Simulation summary

When InFeCuO4 in P2/m (element: Fe) is calculated with PBEsol+U+V (U and V by linear response), the largest moment of an atom by PBEsol+U+V is 3.75 μB.
When TiTaO4 in I41/a (element: Ti) is calculated with PBEsol+U+V (U and V by linear response), the largest moment of an atom by PBEsol+U+V is 0.71 μB.
When CuHgO2 in P21/c (element: Cu) is calculated with PBEsol+U+V (U and V by linear response), the largest moment of an atom by PBEsol+U+V is 0.68 μB.
We ran PBEsol+U+V (U and V by linear response) on GaFe2O4 in P4_122 (element: Fe) and found that its largest moment of an atom by PBEsol+U+V is 3.70 μB.
When copper cobaltite (CuCo2O4) in I4_1/amd (element: Co) is calculated with PBEsol+U+V (U and V by linear response), the largest moment of an atom by PBEsol+U+V is 0.75 μB.
We ran PBEsol+U+V (U and V by linear response) on Fe6O8(OH)2·H2O in C2 (element: Fe) and found that its largest moment of an atom by PBEsol+U+V is 3.86 μB.
When V4Mn3LaO12 in Im-3 (element: Mn) is calculated with PBEsol+U+V (U and V by linear response), the largest moment of an atom by PBEsol+U+V is 3.65 μB.